DFT results

[DFT (PBEsol)] N vacancy in a TiN(001)/monoclinic HfO2(010)/TiN(001) stack, electrode side of interface 1, 4.2 Å from the interface, 6 Ti neighbours, 9.4×10¹³ /cm² (remark: one site in one model; only its sign was checked against measurements): Δφ_bn (positive if EWF rises) = 0.00 eV